Calculated properties

| Crystal | Functional | Remark | Reaction energy for separately adsorbed reactants and products [eV] |
|---|---|---|---|
| surface reaction NiCl(ads) → Ni(ads) + Cl(ads) on Si-terminated NiSi2(111) | optB88-vdW//rev-vdW-DF2 | this method puts whole depositions too far uphill | -0.23 |